First-principles data

We ran DFT (r2SCAN) on a (100)-oriented surface of cubic Al16Fe7Ti6 (Fm-3m) and found that its WF is 4.28 eV.